compound & system & method & remark & result \\
\hline
interstitial H in amorphous In-Ga-Zn oxide (In:Ga:Zn = 3:1:2) & 168-atom sample no. 6, Fermi level at the conduction band minimum, against ½H2 & HISS & a learned potential made the glass; not checked against measurements & formation energy at the most stable site in charge state +1 -0.62 eV; minimum E_form over sites (q = -1, non-hydride structures omitted at q = -1) 0.46 eV \\
interstitial H in amorphous InGaZnO4 (cooled at 270 K/ps) & 168-atom sample no. 8, Fermi level at the conduction band minimum, against ½H2 & HSE06 (relaxed in HSE06) & a learned potential made the glass; not checked against measurements & formation energy at the most stable site in charge state +1 -0.91 eV; minimum E_form over sites (q = -1, non-hydride structures omitted at q = -1) 0.69 eV \\
an O vacancy in amorphous In-Ga-Zn oxide (In:Ga:Zn = 3:1:1) & 168-atom sample no. 7, Fermi level at the conduction band minimum, against ½O2 & HSE06 hybrid DFT & a learned potential made the glass; not checked against measurements & formation energy at the most stable site in charge state +2 1.60 eV; formation energy at the most stable site in charge state 0 2.36 eV \\
an O vacancy in amorphous In-Ga-Zn oxide (In:Ga:Zn = 1:1:2) & 162-atom sample no. 3, Fermi level at the conduction band minimum, against ½O2 & HSE06 (relaxed in HSE06) & a learned potential made the glass; not checked against measurements & formation energy at the most stable site in charge state +2 2.08 eV; formation energy at the most stable site in charge state 0 2.47 eV \\
hydrogen interstitial (H_i) in a-In-Ga-Zn-O with In:Ga:Zn = 1:1:4 & Δμ = 0 relative to ½H₂, EF = CBM, sample 3 with 156 atoms & HSE06 hybrid DFT & a learned potential made the glass; not checked against measurements & formation energy at the most stable site in charge state +1 -0.93 eV; minimum E_form over sites (q = -1, non-hydride structures omitted at q = -1) 0.66 eV; energy of formation at the most favourable site as a hydroxyl group with two neighbouring trapped electrons (charge -1) 0.50 eV \\
hydrogen interstitial (H_i) in a-In-Ga-Zn-O with In:Ga:Zn = 2:3:1 & Δμ = 0 relative to ½H₂, EF = CBM, sample 5 with 174 atoms & r2SCAN meta-GGA & a learned potential made the glass; not checked against measurements; includes a lasting rearrangement of the glass & energy of formation at the most favourable site as a hydroxyl group with two neighbouring trapped electrons (charge -1) 0.63 eV \\
interstitial H in amorphous In-Zn oxide (In:Zn = 1:5) & 150-atom sample no. 5, Fermi level at the conduction band minimum, against ½H2 & DD-PBE0 & a learned potential made the glass; not checked against measurements & formation energy at the most stable site in charge state +1 -0.69 eV; minimum E_form over sites (q = -1, non-hydride structures omitted at q = -1) 0.45 eV \\
oxygen vacancy in amorphous Ga₂O₃ & Δμ = 0 relative to ½O₂, EF = CBM, sample 7 with 180 atoms & r2SCAN meta-GGA & a learned potential made the glass; not checked against measurements; corrected for the glass's own relaxation & formation energy at the most stable site in charge state 0 2.81 eV \\
oxygen vacancy in 1:4:1 amorphous In-Ga-Zn oxide (In:Ga:Zn cation ratio) & Δμ = 0 relative to ½O₂, EF = CBM, sample 4 with 174 atoms & HSE06 (relaxed in HSE06) & a learned potential made the glass; not checked against measurements & formation energy at the most stable site in charge state +2 2.90 eV; formation energy at the most stable site in charge state 0 2.33 eV \\
O vacancy in amorphous Ga–Zn–O with a cation ratio Ga:Zn of 1:5 & Δμ = 0 relative to ½O₂, EF = CBM, sample 2 with 150 atoms & DD-PBE0 & a learned potential made the glass; not checked against measurements; corrected for the glass's own relaxation & formation energy at the most stable site in charge state 0 2.46 eV \\
H_i defect in amorphous In-Ga oxide, cation ratio In:Ga = 1:2 & Δμ = 0 relative to ½H₂, EF = CBM, sample 1 with 180 atoms & HSE06 hybrid DFT & a learned potential made the glass; not checked against measurements; includes a lasting rearrangement of the glass & energy of formation at the most favourable site as a hydroxyl group with two neighbouring trapped electrons (charge -1) -0.22 eV \\
hydrogen interstitial (H_i) in a-In-Ga-Zn-O with In:Ga:Zn = 2:2:1 & Δμ = 0 relative to ½H₂, EF = CBM, sample 7 with 168 atoms & DD-PBE0 & a learned potential made the glass; not checked against measurements & formation energy at the most stable site in charge state +1 -0.61 eV; minimum E_form over sites (q = -1, non-hydride structures omitted at q = -1) 0.33 eV \\